Our DFT code (PBE) run on strained Pt/Ru(0001) (−2%) at T = 220 °C finished: d-band centre = -2.86 eV, lowest exchange energy with the second layer = 0.44 eV, CO adsorption energy = -1.28 eV, M-CO stretch of atop CO = 502 cm⁻¹, C-O stretch of atop CO = 2072 cm⁻¹
Our DFT code (PBE) run on Ir(111) finished: d-band centre = -2.40 eV, lowest exchange energy with the second layer = 0.00 eV, height of OH above the scaling line = 0.05 eV, overpotential of oxygen reduction = 1.11 V, overpotential of hydrogen evolution = 0.36 V
VASP (RPBE) run on strained Pd/Pt(111) (+0.5%) at T = 400 °C finished: d-band centre = -1.61 eV, lowest exchange energy with the second layer = -0.05 eV, CO adsorption energy = -1.47 eV, M-CO stretch of atop CO = 451 cm⁻¹
RPBE run on Ir3Os/Ir(111) (ε = +2%, T = 200 °C) finished: d-band centre = -2.04 eV, lowest exchange energy with the second layer = -0.44 eV, CO adsorption energy = -1.82 eV
VASP (RPBE) run on Pd3Au/Pd(111) (ε = +0.7%, T = 60 °C) finished: d-band centre = -1.48 eV, lowest exchange energy with the second layer = 0.36 eV, CO adsorption energy = -1.62 eV, CO coverage = 0.50 ML
RPBE run on Au/Pt(111) (ε = −1.5%) finished: d-band centre = -3.45 eV, lowest exchange energy with the second layer = 0.32 eV, dissolution potential = 1.58 V
RPBE run on Pd3Au/Pt/Ru(0001) finished: d-band centre = -1.99 eV, lowest exchange energy with the second layer = 0.11 eV
RPBE run on Pd/Ir(111) at −0.8% strain finished: d-band centre = -2.27 eV, lowest exchange energy with the second layer = 0.80 eV, height of OH above the scaling line = 0.05 eV
VASP (RPBE) run on Ru(0001)-supported Rh3Ag overlayer (strain −1%) finished: d-band centre = -1.71 eV, lowest exchange energy with the second layer = 0.55 eV, height of OH above the scaling line = 0.03 eV, overpotential of oxygen reduction = 1.20 V
Our DFT code (PBE) run on Rh3Sn/Rh(111) at −2% strain, 220 °C finished: d-band centre = -2.03 eV, lowest exchange energy with the second layer = 1.01 eV, CO adsorption energy = -1.46 eV, C-O stretch of atop CO = 2028 cm⁻¹, CO coverage = 0.50 ML